DFT results

crystal & space group & system & functional & remark & result \\
\hline
AgInTe2 & No. 122 & Te-site As, substituted fraction x = 1/16 & PBEsol & - & calculated gap between filled and empty levels 0.000 eV \\
BaGdO3 (10-10) surface & No. 167 & film thickness 7.1 Å & r²SCAN & - & ionization potential 5.00 eV \\
Ti5Ru8Al3 & No. 10 & - & HSE03 & - & density of states within about 0.4 eV of the Fermi level 0.308 states/eV per atom \\
In2HfSiO7 & Cm & Ge substituting for In, 1 in 6 & r²SCAN & - & lattice constant a 6.601 Å; lattice constant b 8.662 Å; lattice constant c 5.215 Å; mean distance from the doped site to its 6 nearest neighbours 2.044 Å; change in volume per atom -1.907 % \\
PdCuGaO4 & No. 74 & neutral missing Ga atom, 28-atom cell, chemical potentials of the pure elements & PBEsol & - & formation energy 5.76 eV \\
Co3PtNi2 & C2/m & (100) surface, 11.4 Å film & HSE12s & doubtful: the run may have ended in a false, metastable or unconverged electronic or spin state & magnetic moment 1.54 μB/atom \\
Cs2SeCl6 & Fm-3m & (110) surface, 10.9 Å film & r²SCAN & - & electron affinity 4.10 eV \\
MgGdAg & No. 189 & - & r²SCAN & not the ground state; doubtful: it relaxed to a cell whose proportions differ from the given one's by over 8% & lowest optical phonon at the zone centre (negative if imaginary) 68.75 cm⁻¹ \\
SrMg2As2 (10-11) surface & No. 164 & film thickness 13.5 Å & HISS & - & calculated smallest direct gap 2.498 eV \\
Ta6Nb (10-10) surface & No. 148 & film thickness 10.6 Å & r²SCAN+SOC & - & density of states within about 0.2 eV of the Fermi level 1.214 states/eV per atom \\
KMgAgS2 & P2/c & neutral O interstitial, 40-atom cell & DD-r²SCANH & - & calculated widest gap near the Fermi level 4.315 eV; calculated gap between filled and empty levels 4.315 eV \\
Ba2TaRuO6 & No. 123 & - & r²SCAN & - & lattice constant a 5.755 Å; lattice constant c 4.046 Å \\
ZrTeSe4 & No. 12 & neutral missing Te atom, 36-atom cell, chemical potentials of the pure elements & rVV10 & doubtful: the cell, or its vacuum, may be too small for this result & formation energy 1.04 eV \\
MgFe2 & No. 227 & neutral antisite Fe on the Mg sublattice, supercell of 24 atoms & GAM & - & density of states within about 0.4 eV of the Fermi level 0.960 states/eV per atom; spin polarisation near the Fermi level -63.56 %; net spin moment of the cell 44.42 μB; largest spin moment on one atom 3.039 μB \\
Sr2Zn4Ga3Ge & C222 & neutral Ga-on-Zn antisite (site 1 of 3), 30-atom cell, from the pure elements & r²SCAN+D3(BJ) & - & formation energy -0.39 eV \\
Ag2HgSnSe2Te2 & Fmm2 & - & vdW-DF-cx & - & density of states within about 0.4 eV of the Fermi level 0.153 states/eV per atom \\